First-principles data

Nb3Si5As (C2) by r2SCAN+SOC -> electronic density of states near the Fermi level (within about 0.2 eV) 0.280 states/eV per atom
Sc$_2$Ni$_2$Si (Immm) by r2SCAN+rVV10 -> electronic density of states near the Fermi level (within about 0.2 eV) 0.729 states/eV per atom
BaCaZn$_2$Al$_2$ (P$\bar{3}$m1) by HSEsol -> electronic density of states near the Fermi level (within about 0.2 eV) 0.394 states/eV per atom, Hill shear modulus 33.68 GPa, VRH-averaged elastic modulus E 80.82 GPa, elastic constant C$_{11}$ 111.0 GPa, elastic constant C$_{12}$ 23.23 GPa, elastic constant C$_{13}$ 15.90 GPa
Ba$_2$AuIn$_3$ (Cm) by PBEsol -> electronic density of states near the Fermi level (within about 0.2 eV) 0.731 states/eV per atom, orientationally averaged unscreened plasma frequency 2.952 eV, orientation-averaged ρλ product 21.22 10⁻¹⁶ Ω m²
NiAs-type CrTe by HSE06 -> electronic density of states near the Fermi level (within about 0.2 eV) 0.294 states/eV per atom, spin polarisation near the Fermi level 100 %, largest local magnetic moment (spin contribution) 4.075 μB; vs expt.: ordered moment 2.45 μB (NiAs type, for Cr)
L12 MnNi3 (Pm-3m), -1% uniaxial strain along [001] by LDA -> electronic density of states near the Fermi level (within about 0.2 eV) 1.319 states/eV per atom, Fermi velocity averaged over the Fermi surface 2.137 10⁵ m/s, spin polarisation near the Fermi level 17.37 %, largest local magnetic moment (spin contribution) 3.041 μB; vs expt.: unstrained MnNi3 (Pm-3m): ordered moment 3.18 μB (for Mn, ordered alloy, average Mn moment)
MnRuPdAl (F$\bar{4}$3m) by PBEsol (remark: not the ground state) -> electronic density of states near the Fermi level (within about 0.2 eV) 0.562 states/eV per atom, Fermi velocity averaged over the Fermi surface 1.737 10⁵ m/s, spin polarisation near the Fermi level 84.77 %, Hill shear modulus 97.33 GPa, VRH-averaged elastic modulus E 251.3 GPa, elastic constant C$_{11}$ 291.2 GPa
SrAg$_2$Au$_2$ (I4/mmm) by r2SCAN+rVV10 -> electronic density of states near the Fermi level (within about 0.2 eV) 0.382 states/eV per atom
TiNbMoP$_3$ (R3) by WC -> electronic density of states near the Fermi level (within about 0.2 eV) 0.206 states/eV per atom
Pd$_2$In$_3$ (P$\bar{3}$m1) by revTPSS -> electronic density of states near the Fermi level (within about 0.2 eV) 0.300 states/eV per atom
CaRuCoSi$_2$ (I$\bar{4}$m2) by PBEsol -> electronic density of states near the Fermi level (within about 0.2 eV) 0.557 states/eV per atom, Hill shear modulus 73.23 GPa, VRH-averaged elastic modulus E 184.0 GPa, elastic constant C$_{11}$ 224.9 GPa, elastic constant C$_{12}$ 94.80 GPa, elastic constant C$_{13}$ 82.16 GPa
FeN$_4$ (P$\bar{1}$), biaxially strained by -3% in the (001) plane by r²SCAN -> electronic density of states near the Fermi level (within about 0.2 eV) 0.187 states/eV per atom, largest local magnetic moment (spin contribution) 0.000 μB, strain energy 28.73 meV/atom, average in-plane stress (tensile positive) -21.53 GPa